Computed values

- L12-ordered Cu3Ag, neutral Cu monovacancy, silver-rich, 32 atoms/cell: PBEsol defect formation enthalpy ΔHf 1.01 eV
- Ga3Al2P5 (space group Cm, no. 8), neutral native Ga interstitial, relative to the pure elements, supercell of 30 atoms: PBEsol (remark: doubtful: it includes the strain energy of another functional's geometry) defect formation enthalpy ΔHf 3.15 eV
- Ge3Sn (space group P-4m2, no. 115), neutral Li interstitial, germanium-rich, 32 atoms/cell: r2SCAN (remark: doubtful: it includes the strain energy of another functional's geometry) defect formation enthalpy ΔHf 0.03 eV
- Au2BiSbTe4 (space group P1, no. 1), neutral Au monovacancy (site 1 of 2), relative to the pure elements, supercell of 32 atoms: PBE+D3(BJ) (remark: doubtful: it includes the strain energy of another functional's geometry) defect formation enthalpy ΔHf 0.49 eV
- CuAl7 (space group C2/m, no. 12), neutral Al monovacancy (site 4 of 4), aluminum-rich, 32 atoms/cell: r2SCAN defect formation enthalpy ΔHf 0.76 eV
- Ge5Si3 (space group P3m1, no. 156), neutral Si monovacancy (site 2 of 3), silicon-rich, 32 atoms/cell: MACE-MPA-0 (machine-learned potential) defect formation enthalpy ΔHf 1.92 eV
- HfZrN2 (space group P-6m2, no. 187), neutral native N interstitial, relative to the pure elements, supercell of 36 atoms: PBE defect formation enthalpy ΔHf 2.99 eV
- Hf2TiCN2 (space group P3m1, no. 156), neutral N monovacancy (site 4 of 4), relative to the pure elements, supercell of 36 atoms: PET-OMat-S (machine-learned potential) defect formation enthalpy ΔHf 3.61 eV
- LuScSi2O7 (space group C2, no. 5), neutral Si monovacancy, relative to the pure elements, supercell of 33 atoms: r2SCAN defect formation enthalpy ΔHf 15.69 eV
- Sn5Si7 (space group P1, no. 1), neutral Cu interstitial, tin-rich, 24 atoms/cell: PBEsol (remark: doubtful) defect formation enthalpy ΔHf 0.79 eV
- CdZnTe2 (space group P-4m2), neutral Zn vacancy, 32-atom cell, from the pure elements: PBEsol defect formation enthalpy ΔHf 2.29 eV
- Hf7ZrC8 (space group P4/mmm, no. 123), neutral C monovacancy (site 2 of 4), relative to the pure elements, supercell of 32 atoms: PBE defect formation enthalpy ΔHf 1.41 eV
- TiSi (space group Cmmm, no. 65), neutral Si-on-Ti antisite defect, titanium-rich, 32 atoms/cell: r2SCAN defect formation enthalpy ΔHf 2.64 eV
- LiZn3 (space group P6_3/mmc, no. 194), neutral Zn monovacancy, zinc-rich, 24 atoms/cell: r2SCAN defect formation enthalpy ΔHf 0.96 eV
- NbSF2 (space group P4/mmm, no. 123), neutral native S interstitial, relative to the pure elements, supercell of 32 atoms: PET-MAD-S 1.6 (machine-learned potential) defect formation enthalpy ΔHf -1.17 eV
- Al3AsSb2 (space group P3m1), neutral Al-on-Sb antisite (site 1 of 4), 48-atom cell, from the pure elements: SevenNet-l3i5 (machine-learned potential) defect formation enthalpy ΔHf 1.59 eV
- A15 Nb3Si, neutral Si monovacancy, niobium-rich, 32 atoms/cell: PET-MAD-S 1.6 (machine-learned potential) defect formation enthalpy ΔHf 2.65 eV
- Si5C4Ge (space group Cm, no. 8), neutral Si monovacancy (next to 2 C), relative to the pure elements, supercell of 30 atoms: r2SCAN+SOC (remark: doubtful: it includes the strain energy of another functional's geometry) defect formation enthalpy ΔHf 0.78 eV
- MoAl5 (space group R-3c), neutral Mo vacancy, 48-atom cell, Al-rich: r2SCAN+rVV10 defect formation enthalpy ΔHf 1.69 eV
- SiGe (space group P3m1, no. 156), neutral Ge monovacancy (site 4 of 4), germanium-rich, 32 atoms/cell: PBEsol defect formation enthalpy ΔHf 3.18 eV
- TiZnGa2 (space group P4/mmm, no. 123), neutral Ti monovacancy, relative to the pure elements, supercell of 32 atoms: PET-OMAD-S (machine-learned potential) defect formation enthalpy ΔHf 1.73 eV
- MgZn2Te3 (space group P3m1, no. 156), neutral O interstitial, relative to the pure elements, supercell of 24 atoms: PBEsol defect formation enthalpy ΔHf -1.57 eV
- NbW2MoSe8 (space group Pmm2, no. 25), neutral Mo-on-W antisite defect (site 1 of 2), relative to the pure elements, supercell of 24 atoms: PBE (remark: doubtful: it includes the strain energy of another functional's geometry) defect formation enthalpy ΔHf -0.40 eV
- WGeSi (space group Cm, no. 8), neutral Ge monovacancy (next to 2 Ge, 3 Si and 5 W), relative to the pure elements, supercell of 36 atoms: PET-MAD-S 1.6 (machine-learned potential) defect formation enthalpy ΔHf 1.05 eV